Calculated properties

According to PBEsol, willemite-II Si3N4 [I-43d] has a cell parameter a of 6.457 angstrom, a ρ_calc of 3.461 g/cc, a mean nearest-neighbour distance of 1.748 angstrom, a minimum first-shell distance around Si of 1.748 angstrom and a d_max from Si to its first coordination shell of 1.748 angstrom. Experimentally, Si3N4 (hexagonal) has a density of 3.2 g/cm³ (293 K).
According to HSE06@PBE, AlSbO4 [P3121, No. 152] has a calculated E_g of 4.51 eV.
According to LDA, ordered FeS0.5Se0.5 [P21/m, No. 11] (remark: doubtful: it includes the strain energy of another functional's geometry) has a formation energy from the elements of -0.23 eV atom⁻¹.
According to AM05, Cd2BiCl [R-3m, No. 166] has a formation energy from the elements of -0.18 eV atom⁻¹.
According to PET-OMAD-S (machine-learned potential), Sr2TiSnO6 [P4/mmm, No. 123] (at 6 GPa) has a mean atomic volume of 12.2 Å^3/atom.
At the MACE-MPA-0 (machine-learned potential) level, BaSrRu2O6 [P4/mmm, No. 123] shows a Hill-averaged shear modulus G_H of 58.91 GPa, an aggregate Young's modulus Y (VRH) of 157.9 GPa, a stiffness matrix element C11 of 225.9 GPa, a stiffness matrix element C12 of 135.0 GPa, a stiffness matrix element C13 of 131.9 GPa and a stiffness matrix element C33 of 232.3 GPa.
According to HSE03, a 2D form of Cr4S3OBr4 (+0.5% biaxial strain in its plane) has a maximum local spin moment of 3.101 μ_B.
According to PBEsol, AuInTe2 [R-3m, No. 166] has a compression modulus of 68 GPa.